r2SCAN+rVV10 gives ordered Sb2Se0.75S2.25(0 1 1) surface [P-1] (top layer 2 S, then Se) a calculated band gap energy at the crystal face of 1.19 eV.
r2SCAN+rVV10 gives ordered Ga0.75Al0.25Sb(2 1 0) surface [P-43m] (top layer half a layer of Ga, then 2 Sb) a calculated band gap energy at the crystal face of 0.24 eV.
r²SCAN predicts that the (10-12) surface of BaReH9 [P63/mmc] (ending in H over 2 H and 2 H) has a calculated band gap energy at the crystal face of 4.08 eV.
r2SCAN+rVV10 predicts that the (101) surface of SnSO4 [Pnma] (ending in half a plane of Sn over 2 O) has a calculated band gap energy at the crystal face of 4.46 eV.
r²SCAN gives gamma-Cu2V2O7(0 0 1) surface (top layer half a layer of Cu, then O, 2 O and V) a calculated band gap energy at the crystal face of 0.85 eV.
r2SCAN+rVV10 gives InAl2As3(0 1 0) surface [Cc] (top layer InAlAs2, then As) a calculated band gap energy at the crystal face of 1.39 eV.
r2SCAN+U+rVV10 predicts that Rb2MnCl4(1 0 1) surface [I4/mmm] (top layer half a layer of Cl, then Rb) has a calculated band gap energy at the crystal face of 4.47 eV.
r²SCAN gives the (001) surface of Cd2SiO4 [Fddd] (ending in 2 O over Cd2Si) a calculated band gap energy at the crystal face of 2.00 eV.